* gallium sesquitelluride (Imm2, orthorhombic): r²SCAN+rVV10 average phonon frequency of the Ga atoms 160 1/cm, average phonon frequency of the Te atoms 103 1/cm
* In2AlSb3 (I-4m2, tetragonal): r²SCAN+rVV10 average phonon frequency of the In atoms 117 1/cm, average phonon frequency of the Al atoms 264 1/cm, average phonon frequency of the Sb atoms 122 1/cm
* TlCuSe (P4/nmm, tetragonal): r²SCAN+rVV10 average phonon frequency of the Tl atoms 45 1/cm, average phonon frequency of the Cu atoms 85 1/cm, average phonon frequency of the Se atoms 122 1/cm
* ZrRhAs (F-43m, cubic): r2SCAN average phonon frequency of the Zr atoms 188 1/cm, average phonon frequency of the Rh atoms 165 1/cm, average phonon frequency of the As atoms 178 1/cm
* Cd3TeS2 (Fdd2): r²SCAN+rVV10 average phonon frequency of the Cd atoms 97 1/cm, average phonon frequency of the Te atoms 112 1/cm, average phonon frequency of the S atoms 244 1/cm
* Ba3Sc2Bi4 (C2/m): r²SCAN+rVV10 average phonon frequency 95 1/cm, Debye characteristic temperature from the first moment of the phonon spectrum 182 K, largest frequency gap in the phonon band structure 41 1/cm, zero-point energy (ZPE) 17.7 meV atom⁻¹, specific heat cv at 298 K 0.164 J g⁻¹ K⁻¹
* Ca3Lu4O9 (R3): r2SCAN average phonon frequency of the Ca atoms 214 1/cm, average phonon frequency of the Lu atoms 143 1/cm, average phonon frequency of the O atoms 386 1/cm
* vanadium(V) chloride (P-1, triclinic): r²SCAN+rVV10 average phonon frequency of the V atoms 253 1/cm, average phonon frequency of the Cl atoms 185 1/cm
* BeCdSn2As4 (I-4): r²SCAN+rVV10 average phonon frequency of the Be atoms 433 1/cm, average phonon frequency of the Cd atoms 108 1/cm, average phonon frequency of the Sn atoms 136 1/cm, average phonon frequency of the As atoms 171 1/cm
* Cu2Mg7O9 (P-1, triclinic): r2SCAN average phonon frequency of the Cu atoms 204 1/cm, average phonon frequency of the Mg atoms 343 1/cm, average phonon frequency of the O atoms 431 1/cm
* MgZnNiTi3O9 (P3, trigonal): r²SCAN+U average phonon frequency of the Mg atoms 316 1/cm, average phonon frequency of the Zn atoms 169 1/cm, average phonon frequency of the Ni atoms 213 1/cm, average phonon frequency of the Ti atoms 328 1/cm, average phonon frequency of the O atoms 450 1/cm
* arupite (Ni3(PO4)2·8H2O): r²SCAN+U+rVV10 average phonon frequency of the Ni atoms 222 1/cm, average phonon frequency of the H atoms 1704 1/cm, average phonon frequency of the P atoms 636 1/cm, average phonon frequency of the O atoms 477 1/cm
* ZnCoSnO4 (Imma): r²SCAN+U average phonon frequency of the Zn atoms 178 1/cm, average phonon frequency of the Co atoms 217 1/cm, average phonon frequency of the Sn atoms 212 1/cm, average phonon frequency of the O atoms 451 1/cm
* SrCdAsH (P63mc, hexagonal): r2SCAN average phonon frequency of the Sr atoms 107 1/cm, average phonon frequency of the Cd atoms 102 1/cm, average phonon frequency of the As atoms 151 1/cm, average phonon frequency of the H atoms 836 1/cm
* Y(SeO3)F (P21/m, monoclinic): r2SCAN average phonon frequency of the Y atoms 195 1/cm, average phonon frequency of the Se atoms 253 1/cm, average phonon frequency of the O atoms 425 1/cm, average phonon frequency of the F atoms 234 1/cm
* GaAl3O6 (R-3): r2SCAN average phonon frequency of the Ga atoms 251 1/cm, average phonon frequency of the Al atoms 427 1/cm, average phonon frequency of the O atoms 529 1/cm
* aluminium antimonate (Cmmm, orthorhombic): r2SCAN average phonon frequency of the Al atoms 395 1/cm, average phonon frequency of the Sb atoms 253 1/cm, average phonon frequency of the O atoms 514 1/cm
* Co3FeO8 (Cc, monoclinic): r²SCAN+U average phonon frequency 425 1/cm, Debye characteristic temperature from the first moment of the phonon spectrum 816 K, largest frequency gap in the phonon band structure 0 1/cm, zero-point energy (ZPE) 79.1 meV atom⁻¹, specific heat cv at 298 K 0.582 J g⁻¹ K⁻¹
* Y3GaS6 (Cmc21, orthorhombic): r2SCAN average phonon frequency of the Y atoms 143 1/cm, average phonon frequency of the Ga atoms 183 1/cm, average phonon frequency of the S atoms 241 1/cm
* ordered Hg0.5Cd0.5Se (P3m1, trigonal): r²SCAN+rVV10 average phonon frequency 112 1/cm, Debye characteristic temperature from the first moment of the phonon spectrum 215 K, largest frequency gap in the phonon band structure 14 1/cm, zero-point energy (ZPE) 20.8 meV atom⁻¹, specific heat cv at 298 K 0.205 J g⁻¹ K⁻¹
* disodium disilicate (P21/c, monoclinic): r2SCAN average phonon frequency of the Na atoms 195 1/cm, average phonon frequency of the Si atoms 596 1/cm, average phonon frequency of the O atoms 509 1/cm
* YMnTeO6 (C2/c, monoclinic): r²SCAN+U average phonon frequency of the Y atoms 167 1/cm, average phonon frequency of the Mn atoms 289 1/cm, average phonon frequency of the Te atoms 257 1/cm, average phonon frequency of the O atoms 453 1/cm
* Ba(NO3)Cl (Pnma, orthorhombic): r2SCAN average phonon frequency of the Ba atoms 82 1/cm, average phonon frequency of the N atoms 936 1/cm, average phonon frequency of the Cl atoms 158 1/cm, average phonon frequency of the O atoms 464 1/cm
* ordered Mg2Sn0.5Si0.5 (R-3m, rhombohedral): r2SCAN average phonon frequency of the Mg atoms 207 1/cm, average phonon frequency of the Sn atoms 113 1/cm, average phonon frequency of the Si atoms 228 1/cm
* Ni2PdTiO6 (R3, rhombohedral): r²SCAN+U average phonon frequency of the Ni atoms 225 1/cm, average phonon frequency of the Pd atoms 263 1/cm, average phonon frequency of the Ti atoms 284 1/cm, average phonon frequency of the O atoms 449 1/cm
* Ag2HgSnSe2S2 (Fmm2, orthorhombic): r²SCAN+rVV10 average phonon frequency of the Ag atoms 71 1/cm, average phonon frequency of the Hg atoms 54 1/cm, average phonon frequency of the Sn atoms 138 1/cm, average phonon frequency of the Se atoms 144 1/cm, average phonon frequency of the S atoms 242 1/cm
* NdMg12 (I4/mmm, tetragonal): r2SCAN average phonon frequency of the Nd atoms 75 1/cm, average phonon frequency of the Mg atoms 187 1/cm
* TiW (Amm2): r2SCAN average phonon frequency of the Ti atoms 216 1/cm, average phonon frequency of the W atoms 133 1/cm
* SrCo3(P2O7)2 (P21/c): r²SCAN+U average phonon frequency of the Sr atoms 120 1/cm, average phonon frequency of the Co atoms 197 1/cm, average phonon frequency of the P atoms 643 1/cm, average phonon frequency of the O atoms 523 1/cm
* CaVF5 (C2/c, monoclinic): r²SCAN+U average phonon frequency of the Ca atoms 228 1/cm, average phonon frequency of the V atoms 332 1/cm, average phonon frequency of the F atoms 283 1/cm
* Tl4HgBr6 (P4/mnc): r²SCAN+rVV10 average phonon frequency of the Tl atoms 42 1/cm, average phonon frequency of the Hg atoms 61 1/cm, average phonon frequency of the Br atoms 86 1/cm
* Lu3AlO6 (R-3, rhombohedral): r2SCAN average phonon frequency of the Lu atoms 148 1/cm, average phonon frequency of the Al atoms 389 1/cm, average phonon frequency of the O atoms 447 1/cm